Calculated properties

Calculations on orthorhombic PbSrPCl (Pmm2, orthorhombic) with rVV10 yield a median energy of optical transitions of 3.303 eV. Calculations on anatase (TiO2) (-1.5% strain applied along the [100] axis) with LAK yield a median energy of optical transitions of 6.019 eV, a total energy per atom referenced to zero strain of 2.537 meV/atom and a stress along the uniaxial loading direction (positive for tension) of -4.534 GPa. Calculations on C6H12N2O4 (P-1) with r2SCAN+D3(BJ) yield a median energy of optical transitions of 12.09 eV. Calculations on La2CdO4 (Cmce) with HSE06 yield a median energy of optical transitions of 9.049 eV.